First-principles data

Within vdW-DF-cx, NiTa3 (Pm-3n) is found to have a V/N of 16.1 Å³ per atom.